Computed values

Calculations on a Ge vacancy near the relaxed Si0.25Ge0.75(001)/SiO2 interface (depth in Si0.25Ge0.75 = 9.0 Å relative to interface 2, first-shell neighbours 3×Ge, 1×Si) with TASK (remark: one site in one model; one charge is only metastable; a nearby site is lower; a lower state of another sort isn't counted; not converged with the cell's size; the same calculation in HSE06 missed its lab check) yield a defect transition level (+1/0) above E_V of Si0.25Ge0.75 of -0.26 eV.